First-principles data

Compound	Case	Functional	Remark	Change in adsorption energy from the clean surface (positive if weaker) [eV]
chd adsorbed on Rh(111) precovered with 1.9 (EtCp) per nm²	1.57 nm² cell, chd: 1,3-cyclohexadiene	RPBE//rev-vdW-DF2	the same calculation in rev-vdW-DF2 missed its lab check on clean surfaces; the clean surface's cell may differ in width	0.31
RuCp2 adsorbed on Ru(10-15) precovered with 8.9 O per nm²	1.69 nm² cell	RPBE//rev-vdW-DF2	the same calculation in rev-vdW-DF2 missed its lab check on clean surfaces; the layer rearranges into a higher form than its reference, and a lower one may exist; an adsorbate's ring lies on the surface, and has nearly left its metal; an adsorbed state may be short-lived; the layer has a lower arrangement that the search missed; the search may have missed a lower arrangement of the layer	1.74
Mo(CH2CHCH2)Cp(CO)2 adsorbed on Mo(321) precovered with 10.8 O per nm²	1.67 nm² cell	RPBE//rev-vdW-DF2	the same calculation in rev-vdW-DF2 missed its lab check on clean surfaces; an adsorbed state may be short-lived; it may split as it lands; an adsorbate's ring lies on the surface, and has nearly left its metal; it binds differently on the clean surface	2.65
CH₃OH adsorbate on Ir(211) with an existing adlayer of 1.6 C5H4Me per nm²	in-plane cell area 1.82 nm²	optB88-vdW//rev-vdW-DF2	the same calculation in rev-vdW-DF2 missed its lab check on clean surfaces; the clean surface's cell may differ in width	0.11